First-principles data

When Cu substituting for Rh in Sr$_{3}$Rh$_{4}$Bi$_{4}$ (I$\bar{4}$2m, #121) (1 in 12) is calculated with PET-OMat-S (machine-learned potential), the substitutional energy is 0.47 eV.